Calculations on orthorhombic Co$_2$Si(101) grown on tetragonal ScVO$_4$(101) with r2SCAN+rVV10 yield a shortest interatomic distance across the interface of 1.78 Å and an interface dipole potential step ΔV of 1.33 eV.
With r2SCAN+rVV10, we obtain for monoclinic Pt$_6$Si$_5$(001) grown on rhombohedral PtCoO$_2$(11$\bar{2}$0), fit 3 a work of separation of 2.98 J m-2, a shortest interatomic distance across the interface of 1.72 Å and a work function of Pt$_6$Si$_5$ minus that of PtCoO$_2$ of -0.0583 eV.
Calculations on the hexagonal Ca$_5$P$_3$O$_{12}$F(11$\bar{2}$0)/triclinic HfZrO$_4$(101) [baddeleyite (-101)] heterojunction with r2SCAN+rVV10 with HSE06 band edges yield a valence band lineup (Ca$_5$P$_3$O$_{12}$F measured from HfZrO$_4$) of -0.554 eV and a conduction band lineup (Ca$_5$P$_3$O$_{12}$F measured from HfZrO$_4$) of 1.62 eV.
With G0W0 with spin-orbit coupling, we obtain for B$_2$AsP [No. 122] a calculated band gap of 2.00 eV.
With r2SCAN+rVV10, we obtain for Pmmn Cu3Al(021) on P63/mmc SrIn2P2(0001) (remark: this method failed a lab check: work of separation) a work of separation of 2.02 J m-2.
Calculations on orthorhombic Bi$_2$O$_2$S(021) grown on rhombohedral KHoS$_2$(10$\bar{1}$1), fit 2 with r2SCAN+rVV10 yield a work of separation of 0.581 J m-2, a shortest interatomic distance across the interface of 2.15 Å and an interface dipole potential step ΔV of 0.477 eV.
Calculations on a-HfO$_2$ with a BiRu overlayer with r2SCAN meta-GGA (remark: a learned potential made the glass) yield a work function of the separated electrode of 4.02 eV and an unrelaxed interfacial separation energy per unit area of 0.154 J m-2.
Calculations on the rhombohedral RbErO$_2$(0001)/hexagonal MoSe$_2$(0001) heterojunction with r2SCAN+rVV10 with HSE06 band edges (remark: 4f levels left out) yield a valence band lineup (RbErO$_2$ measured from MoSe$_2$) of 0.451 eV and a conduction band lineup (RbErO$_2$ measured from MoSe$_2$) of 4.14 eV.
Calculations on the trigonal HfSe$_2$(0001)/tetragonal CuGaS$_2$(101) heterojunction with r2SCAN+rVV10 with HSE06 band edges yield a valence band lineup (HfSe$_2$ measured from CuGaS$_2$) of 0.0543 eV and a conduction band lineup (HfSe$_2$ measured from CuGaS$_2$) of -1.13 eV.
Calculations on cubic TmAu(100) on top of cubic AgI(110) with r2SCAN+rVV10 with HSE06 band edges (remark: this method failed a lab check: a barrier's change between two metals on one substrate; 4f levels left out) yield an electron barrier height of 0.715 eV and a hole barrier height of 1.56 eV.
Calculations on Fd-3m Ge(100) on P63/mmc WSe2(0001) with r2SCAN+rVV10 yield a work of separation of 0.394 J m-2, a shortest interatomic distance across the interface of 2.98 Å and an interface dipole potential step ΔV of 0.116 eV.
Calculations on cubic Nb(110) grown on monoclinic B$_4$C(010) with r2SCAN+rVV10 (remark: this method failed a lab check: work of separation) yield a work of separation of 4.88 J m-2.
With r2SCAN+rVV10 with HSE06 band edges, we obtain for the cubic BaZrO$_3$(100)/rhombohedral Bi$_2$Se$_3$(0001) heterojunction a valence band lineup (BaZrO$_3$ measured from Bi$_2$Se$_3$) of -0.751 eV and a conduction band lineup (BaZrO$_3$ measured from Bi$_2$Se$_3$) of 3.71 eV.
With HSE06 with spin–orbit coupling, we obtain for the GaAs$_{0.4375}$P$_{0.5625}$/In$_{0.125}$Al$_{0.0625}$Ga$_{0.8125}$As heterojunction, strained to GaAs (001) a conduction band lineup (In$_{0.125}$Al$_{0.0625}$Ga$_{0.8125}$As measured from GaAs$_{0.4375}$P$_{0.5625}$) of -0.337 eV, a valence band lineup (GaAs$_{0.4375}$P$_{0.5625}$ measured from In$_{0.125}$Al$_{0.0625}$Ga$_{0.8125}$As) of -0.186 eV, a calculated band gap of GaAs$_{0.4375}$P$_{0.5625}$ of 1.71 eV and a calculated band gap of In$_{0.125}$Al$_{0.0625}$Ga$_{0.8125}$As of 1.19 eV.
Calculations on Pm-3m BaSnO3(100) on C2/m Ga2O3(100) with r2SCAN+rVV10 yield a work of separation of 2.17 J m-2, a shortest interatomic distance across the interface of 1.97 Å and an interface dipole potential step ΔV of -0.692 eV.
With r2SCAN+rVV10, we obtain for hexagonal Mg(10$\bar{1}$0) grown on orthorhombic YFeO$_3$(110) (remark: this method failed a lab check: work of separation) a work of separation of 2.28 J m-2.
Calculations on the SiO$_2$(101) (P4$_1$2$_1$2)/tetragonal AgAlS$_2$(110) heterojunction with r2SCAN+rVV10 with HSE06 band edges yield a valence band lineup (SiO$_2$ measured from AgAlS$_2$) of -3.11 eV and a conduction band lineup (SiO$_2$ measured from AgAlS$_2$) of 1.25 eV.
Calculations on Fm-3m HoAs(100) on Pa-3 ZnSe2(100), fit 2 with r2SCAN+rVV10 with HSE06 band edges (remark: this method failed a lab check: a barrier's change between two metals on one substrate; 4f levels left out) yield an electron barrier height of 0.892 eV and a hole barrier height of 0.761 eV.
With r2SCAN+rVV10, we obtain for the interface between Cu(001) and LiGaO$_2$(010) an interfacial spacing d of 1.83 Å.
Calculations on cubic ZrB$_{12}$(111) grown on hexagonal Ru$_7$B$_3$(10$\bar{1}$0) with r2SCAN+rVV10 yield a work of separation of 5.17 J m-2, a shortest interatomic distance across the interface of 1.81 Å and a work function of ZrB$_{12}$ minus that of Ru$_7$B$_3$ of 1.13 eV.
With r2SCAN+rVV10, we obtain for Fm-3m Au(100) on C2/c Li3TaO4(010) a shortest interatomic distance across the interface of 2.59 Å and an interface dipole potential step ΔV of 1.28 eV.
With r2SCAN+rVV10 with HSE06 band edges, we obtain for F-43m CdSe(110) on Ia-3 Lu2O3(110) a valence band lineup (CdSe measured from Lu$_2$O$_3$) of 1.66 eV and a conduction band lineup (CdSe measured from Lu$_2$O$_3$) of -2.66 eV.
With r2SCAN+rVV10, we obtain for monoclinic CuAl(001) grown on orthorhombic CaZrO$_3$(001), fit 2 a shortest interatomic distance across the interface of 1.79 Å and an interface dipole potential step ΔV of 1.17 eV.
Calculations on cubic Cu(111) grown on hexagonal Al$_5$C$_3$N(0001) with r2SCAN+rVV10 yield a shortest interatomic distance across the interface of 2.32 Å and an interface dipole potential step ΔV of 1.65 eV.